DFT results

We ran PBE on the neutral point defect Hᵢ in orthorhombic strontium hafnium oxide (Pnma, No. 62) (40-atom cell, μi = μi(pure element)) (remark: doubtful: it includes the strain energy of another functional's geometry) and found that its formation enthalpy is 3.10 eV.

We ran revPBE on Se1 Te2 Zn3 (C222, No. 21) (remark: doubtful: it includes the strain energy of another functional's geometry) and found that its formation enthalpy is -0.52 eV/atom.

When CuAu-ordered Al₀.₅Ga₀.₅N is calculated with LDA (remark: doubtful: it includes the strain energy of another functional's geometry), the ΔE_mix vs. F4̄3m GaN and F4̄3m AlN is -3.091 meV per atom.

When a (112̄0) slab of ordered HgS₀.₅Te₀.₅ (R3m, No. 160) (8.8 Å thick layer) is calculated with LDA (remark: doubtful: it includes the strain energy of another functional's geometry), the specific surface energy is 0.22 J/m^2.

When a (1 0 0) slab of Mo2 W5 (Fmmm, No. 69) (6.4 Å thick layer) is calculated with PBE, the average nearest-neighbor distance is 2.552 Å, the film thickness t from the outermost nuclear positions is 4.572 Å and the separation of the closest pair of atoms is 2.512 Å.

When the point defect Ni_Co (site 1 of 2) in orthorhombic dicobalt silicide (1 out of 16) is calculated with r2SCAN, the density of states within about 0.4 eV of the Fermi energy is 0.606 states/eV per atom, the electron spin polarization in an energy window around EF is -30.58 %, the net spin magnetisation per cell is 11.67 μ_B and the maximum atom-resolved spin moment is 1.124 μ_B.

We ran PBEsol on Al substituting for Ge in Li2SrGeS4 (I-42m) (under +0.8% of biaxial strain in the (001) plane, 1 in 4) (remark: doubtful: it includes the strain energy of another functional's geometry) and found that its substitutional energy is -0.25 eV.

We ran PBE on a (0 1 0) slab of Bi3 Sb1 Se2 Te4 (Cm, No. 8) (4.3 Å thick layer) and found that its ionization potential is 4.44 eV.

When the neutral point defect V_W (site 1 of 3) in ordered W₀.₇₅Mo₀.₂₅Se₂ (Pmm2, No. 25) (24-atom cell, μi = μi(pure element)) is calculated with PBE+D3(BJ), the formation enthalpy is 4.85 eV.

We ran PBE+D3(BJ) on a sheet of NbSnS4 (C2/m) (1 layer) and found that its formation enthalpy is -0.66 eV/atom.

We ran r2SCAN on the point defect Ag_Mg in ordered Mg₀.₅Zn₀.₅O (P4̄m2, No. 115) (1 out of 8) and found that its net spin magnetisation per cell is 1 μ_B and its maximum atom-resolved spin moment is 0.321 μ_B.

When a (0 1 0) slab of Ru₂P (diruthenium phosphide) (Pnma, No. 62) (7.7 Å thick layer) is calculated with PBE (remark: doubtful: it includes the strain energy of another functional's geometry), the specific surface energy is 2.01 J/m^2.

When the (010) surface of SnGeN2 (Ima2) (3.9 Å film) is calculated with PBE, the ionization potential is 4.96 eV.

We ran revPBE on a (0 0 1) slab of Au (gold) (22.4 Å thick layer) (remark: doubtful: it includes the strain energy of another functional's geometry) and found that its specific surface energy is 0.57 J/m^2. In the lab, Au (Fm-3m) shows a mean surface energy of 1.41 J/m² (at melting point, in vacuum, zero creep).

We ran r2SCAN on a (10-10) film of GaN (about 14 Å thick, with B for the outermost Ga) and found that its ionization potential is 6.09 eV.

When a (0001) slab of D019 Mg₃Sn (7.7 Å thick layer) is calculated with PBEsol, the specific surface energy is 0.57 J/m^2.

When Sb2Ge2Se5 (P-3m1) is calculated with rVV10, the second-order elastic constant C44 is 29.01 GPa, the highest zone-center phonon frequency of the computed cell is 192.1 cm-1 and the polycrystalline Poisson's ratio ν (Hill average) is 0.237.

We ran HSE06@PBE on CsK2Cl3 (C2/m) and found that its calculated band gap is 6.55 eV.

We ran RPBE on a (1 1 0) slab of bcc elemental tantalum (9.3 Å thick layer) and found that its vacuum work function is 4.86 eV. Experiment gives it a work function of 4.8 eV (bcc, single crystal, (110) face, thermionic emission).

When WMoN2 (P3m1) is calculated with PET-MAD-S 1.6 (machine-learned potential), the cell volume per atom is 11.8 A^3/atom.

When the point defect Pt_Fe (12-fold site) in Fe₂As (diiron arsenide) (P4/nmm, No. 129) (1 out of 16) is calculated with SevenNet-0 (machine-learned potential), the substitutional energy is 0.36 eV.

We ran PET-MAD-S 1.6 (machine-learned potential) on a neutral Si vacancy (site 2 of 9) in GeSi9 (Cm) (30-atom cell, Si-rich) and found that its formation enthalpy is 4.08 eV.

We ran PBEsol on the point defect Al_Zn (site 1 of 3) in ordered Hg₀.₄Zn₀.₆S₀.₄Te₀.₆ (Cm, No. 8) (1 out of 9) (remark: doubtful) and found that its net spin magnetisation per cell is 0.420 μ_B and its maximum atom-resolved spin moment is 0.023 μ_B.

We ran rev-vdW-DF2 on Mo1 Nb1 Se8 W2 (P6̄m2, No. 187) and found that its formation enthalpy is -0.66 eV/atom.

We ran HSE06@PBE on SiO2 (P1) and found that its calculated max. energy gap near EF is 7.585 eV and its calculated energy of the lowest unoccupied state relative to the highest occupied state is 7.585 eV. As measured, SiO2 (phase not stated) has a band gap of 8.8 eV (approximate value).

We ran LDA on a sheet of As2S3 (P-1) (2 layers) and found that its effective mass of electrons is 1.35 m_e.

When the neutral point defect V_O (site 6 of 6) in O9 Pb3 Ti2 Zr1 (Pmm2, No. 25) (cell size N_atoms = 30) is calculated with PBE, the calculated max. energy gap near EF is 1.770 eV and the calculated energy of the lowest unoccupied state relative to the highest occupied state is 0.431 eV.

We ran PBEsol on Al1 B1 Ga1 N3 (Pm, No. 6) and found that its ΔE_mix vs. P3m1 AlB₂N₃ and P3m1 AlGa₂N₃ is 91.67 meV per atom.

When the point defect Au_Zn (6-fold site) in Zn₂TiO₄ (dizinc titanate) (P4₃22, No. 95) (1 out of 8) is calculated with r2SCAN, the cell length a is 6.029 Å, the cell length c is 8.570 Å, the ⟨dNN⟩ (dopant site, 6-fold coordination) is 2.311 Å and the change in average atomic volume is 2.676 %.

When the neutral point defect V_Cu (6-fold site) in Ba2 Cu3 O8 Y1 (P4/mmm, No. 123) (28-atom cell, μi = μi(pure element)) is calculated with r2SCAN, the formation enthalpy is 5.10 eV.

We ran r2SCAN+rVV10 on a sheet of HfZrS4 (P21/m) (2 layers) and found that its ionization potential is 6.67 eV.

When the point defect N_C (next to 4 Si) in ordered Ge₀.₅SiSn₀.₅C (P3m1, No. 156) (1 out of 8) is calculated with LDA (remark: doubtful: it includes the strain energy of another functional's geometry), the substitutional energy is -1.89 eV.